When Sn2PbGeSe2Te2 (Pm) is calculated with rVV10 (remark: doubtful: the cell and its end members may not have kept one structure), the energy relative to the composition-weighted average of SnGeSeTe and SnPbSeTe in their P21/m forms is 19.14 meV/atom.